Simulation summary

Calculations on the ($\mathrm{Lu_{Hf}}$ + $\mathrm{Lu_{Hf}}$) complex in monoclinic hafnium dioxide (P2$_{1}$/c) with DFT-HSE06 yield a metastable ε(-/2-) − E$_{v}$ of 0.83 eV and a metastable E$_{c}$ − ε(-/2-) of 4.85 eV. With r2SCAN with HSE06 band edges, we obtain for a $\mathrm{P_{S}}$ center in zinc blende beryllium sulphide (at the chemical potential limit most favorable to the defect) a formation energy with the Fermi level at midgap of 1.01 eV. With r2SCAN+rVV10, we obtain for hexagonal ditungsten trinitride(0001) (outermost layer N, subsurface W) an E$_{surf}$ of 0.3 J/m². Calculations on Au$_{2}$Ga$_{4}$Sc$_{3}$(0 0 1) (C2/m) (outermost layer Ga, subsurface Sc) with DFT-r2SCAN yield a workfunction of 4.1 eV.